DFT results

- AuBr (aurous bromide), Te_{Br} in a sheet, x_Te = 12.5%: DFT-PBEsol height between the outermost atoms 4.168 Å, mean distance from the doped site to its 2 nearest neighbours 2.540 Å, change in area per atom 1.748 %
- TiSe₂ (titanium(IV) selenide), Hf_{Ti} in a sheet, x_Hf = 25%: DFT-PBE height between the outermost atoms 3.138 Å, mean distance from the doped site to its 6 nearest neighbours 2.654 Å, change in area per atom 3.692 %
- Ga₂TeSe, neutral V_{Ga} (next to 1 Ga and 3 Se) in a sheet, 64 atoms/cell: DFT-PBE height between the outermost atoms 5.004 Å, mean outward shift of the defect site's first shell of neighbours -0.598 Å, largest shift of a host atom 1.554 Å
- CdCl₂ (cadmium dichloride), Sb_{Cd} in a sheet, x_Sb = 25%: DFT-r2SCAN height between the outermost atoms 3.095 Å, mean distance from the doped site to its 6 nearest neighbours 2.891 Å, change in area per atom 7.251 %
- In₂SeS, neutral V_{Se} in a sheet, 36 atoms/cell: DFT-PBE height between the outermost atoms 5.500 Å, mean outward shift of the defect site's first shell of neighbours -0.281 Å, largest shift of a host atom 0.338 Å
- TiSi, (100) film, about 10 Å thick, with V for the outermost Si: DFT-PBEsol height between the outermost atoms 8.126 Å
- W₂Se₃S, As_{S} in a sheet, x_As = 25%: DFT-PBEsol height between the outermost atoms 3.502 Å, mean distance from the doped site to its 3 nearest neighbours 2.564 Å, change in area per atom 0.315 %
- TaWS4, Cl substituting for S (next to 1 Ta and 2 W) in a sheet, 12.5% Cl: DFT-PBE height between the outermost atoms 3.203 Å, mean distance from the doped site to its 3 nearest neighbours 2.517 Å, change in area per atom -0.474 %
- InSbSe₃, neutral Sb_{In} in a sheet, 20 atoms/cell: DFT-PBEsol height between the outermost atoms 6.830 Å, mean outward shift of the defect site's first shell of neighbours 0.054 Å, largest shift of a host atom 0.103 Å
- Mo₃Se₂S₄, neutral S_{Se} in a sheet, 36 atoms/cell: DFT-PBE height between the outermost atoms 3.457 Å, mean outward shift of the defect site's first shell of neighbours -0.005 Å, largest shift of a host atom 0.048 Å
- PdAu, (11-20) film, ca. 8 Å thick, outermost gold exchanged for copper: DFT-PBEsol (remark: doubtful) height between the outermost atoms 6.588 Å, distance from a replaced site to the nearest atom of the rest of the film 2.543 Å
- GeCrTe₃, neutral V_{Cr} in a sheet, 30 atoms/cell: DFT-PBEsol height between the outermost atoms 3.630 Å, mean outward shift of the defect site's first shell of neighbours 0.145 Å, largest shift of a host atom 0.154 Å
- SrCaH₄, (010) film, about 14 Å thick, orientation given in the ordered crystal's axes, with bromine in place of the outermost hydrogen: DFT-PBEsol height between the outermost atoms 14.46 Å, distance from a replaced site to the nearest atom of the rest of the film 2.937 Å
- NbWS4, neutral S vacancy (next to 1 Nb and 2 W) in a sheet, 36-atom cell: DFT-PBEsol height between the outermost atoms 3.202 Å, mean outward shift of the defect site's first shell of neighbours 0.169 Å, largest shift of a host atom 0.457 Å
- VOCl, neutral O vacancy in a sheet, 24-atom cell: DFT-PBEsol height between the outermost atoms 4.968 Å, mean outward shift of the defect site's first shell of neighbours -0.060 Å, largest shift of a host atom 0.064 Å
- Ge2SSe, neutral Ge-on-Se antisite in a sheet, 32-atom cell: DFT-PBEsol height between the outermost atoms 2.997 Å, mean outward shift of the defect site's first shell of neighbours -0.107 Å, largest shift of a host atom 0.206 Å